DFT results

Within transition-state theory with Eckart tunneling on PW6B95-D3(BJ)//ωB97X-D3(BJ), the gas-phase ligand exchange NbCp(CO)4 + AlCl3 → NbCl(CO)4 + AlCpCl2 (remark: not checked against measurements; in ωB97M-V at 300 °C it's limited by the products' separation, so only an upper bound; one step's saddle wasn't found in DFT) is found to have a log10 k at 100 °C (high-pressure limit, k in cm³ molecule⁻¹ s⁻¹) of -29.7, a log10 k at 200 °C (high-pressure limit, k in cm³ molecule⁻¹ s⁻¹) of -25.2, a log10 k at 300 °C (high-pressure limit, k in cm³ molecule⁻¹ s⁻¹) of -22.3 and a log10 k at 400 °C (high-pressure limit, k in cm³ molecule⁻¹ s⁻¹) of -20.3.
polar orthorhombic (Pca21) HfO2 with Gd on 6.25% of the cation sites and compensating vacancies on 1.56% of the O sites (clamped to the polar phase's (001) plane at 0% biaxial strain, in its own lowest orientation, one quasi-random Hf30Gd2O63 cell) was studied in r2SCAN (remark: not checked against measurements; 4f levels left out), where its calculated E_gap (counting any defect levels) equals 3.88 eV.
F_i diffusion in WSi2 (tungsten disilicide) (space group I4/mmm) (in the fastest direction, within the (001) plane, under 1 bar of F2, as if the solution stayed dilute and no compound formed) was studied in r2SCAN + harmonic transition-state theory (remark: not checked against measurements), where its log₁₀ of the permeability Φ (atoms m⁻¹ s⁻¹) at 100 °C equals -26.4, its log₁₀ of the permeability Φ (atoms m⁻¹ s⁻¹) at 400 °C equals -6.6 and its log₁₀ of the permeability Φ (atoms m⁻¹ s⁻¹) at 800 °C equals 2.7.
SiMe3Cl adsorbed on fluorinated hexagonal La2O3(0001), with 15.0 F per nm² (coverage 0.83 per nm², intact) was studied in r2SCAN+rVV10 (remark: one of several forms of this termination; the surface is metastable, as it has a lower form), where its shortest Cl-La bond length between adsorbate and surface equals 3.10 Å and its largest Si-Cl bond length change upon adsorption equals 0.050 Å.
The band of the antisymmetric Si-N stretch of N bonded to Hf and two Si (one mode per cell) at the reacting site after the step N-HfCl2(NH2)* + NH3 → N-HfCl(NH2)2* + HCl (earlier: HfCl4 binds at N-H and loses Cl as HCl, then NH3 replaces the grafted group's Cl with NH2, releasing HCl) on β-Si3N4(0001) with 6.0 NH2/nm² and 6.0 NH/nm² (1.5 nm² cell) was studied in rev-vdW-DF2 (remark: such values missed their lab check in r2SCAN+rVV10; the product may have lower forms), where its harmonic frequency equals 1050 cm-1.
Within HSE06, an adatom of Ti on free-standing monolayer SnSe (puckered) (remark: a further charge may be stable; a charge is only barely stable) is found to have an upper end of the range of stable charges of 2 e and a lower limit of the stable charge-state range of -2 e.
(100) cleavage through a layer of substitutional Ir on Cu sites in Cu (copper) (space group Fm-3m) (3.92 Ir per nm² or 1 per 4 primitive cells of the plane, neutral cell, cut between atomic planes 1.79 Å apart) was studied in PBEsol on rescaled r2SCAN geometries (remark: not checked against measurements), where its change in the work of rigid separation from the pure host value, per iridium atom equals 0.66 eV, its rigid-block cohesive strength estimated at the separation of maximum traction in r2SCAN equals 28.4 GPa and its relative change in peak traction compared with the pure crystal, estimated at the r2SCAN peak opening equals 14.0 %.
Within ωB97X-D3(BJ), an intermediate of the gas-phase ligand exchange Sc(N(CH3)2)3 + Zn(C2H5)2 → Sc(N(CH3)2)2(C2H5) + Zn(N(CH3)2)(C2H5) (singlet, with both the old and the new bonds) is found to have a scandium–nitrogen distance for the bond that the reaction cleaves of 2.11 Å, a Mayer bond index of the Sc-N bond that the reaction cleaves of 0.50, a zinc–carbon distance for the bond that the reaction cleaves of 2.09 Å, a Mayer bond index of the Zn-C bond that the reaction cleaves of 0.73, a r(Sc–C) for the bond made in the reaction of 2.39 Å and a Mayer bond order (MBO) of the Sc–C bond created during the reaction of 0.41.